{"formula": "cubic gallium monophosphide", "case": "substitutional Pt on the Ga site, charge +1, spin 1, about Cs symmetry, nucleus: P with 1 Pt at 2.32 Å and 3 Ga at 2.37 to 2.41 Å, 2.32 Å from the atom with the most spin, mean of 2 alike", "xc": "HSE06", "remark": "the ground state is unsure; the isotropic part lacks core polarization", "principal ³¹P hyperfine value (smallest in size) [MHz]": 21.4, "principal ³¹P hyperfine value (middle in size) [MHz]": 37.0, "principal ³¹P hyperfine value (largest in size) [MHz]": 124}
{"formula": "beta-Si3N4", "sg": "P63/m", "case": "P on Si's site next to Ti on Si's site, charge 0, spin 1/2, about C1 symmetry, nucleus: P with 4 N at 1.58 to 1.67 Å, part of the defect, 3.01 Å from the atom with the most spin", "xc": "HSE06", "remark": "the isotropic part lacks core polarization", "principal ³¹P hyperfine value (smallest in size) [MHz]": 104, "principal ³¹P hyperfine value (middle in size) [MHz]": 105, "principal ³¹P hyperfine value (largest in size) [MHz]": 120}
{"formula": "wurtzite gallium mononitride", "case": "substitutional Be on the Ga site adjacent to substitutional P on the N site, charge 0, spin 1/2, about Cs symmetry, nucleus: P with 3 Ga at 2.24 to 2.25 Å and 1 Be at 2.25 Å, part of the defect and with the most spin", "xc": "HSE06", "remark": "the isotropic part lacks core polarization", "principal ³¹P hyperfine value (smallest in size) [MHz]": 69.2, "principal ³¹P hyperfine value (middle in size) [MHz]": 69.4, "principal ³¹P hyperfine value (largest in size) [MHz]": 666}